First-principles data

According to rev-vdW-DF2, SH on P's site in free-standing monolayer phosphorene has a thermodynamically stable charge state with the Fermi level at mid-gap of 0.00 e.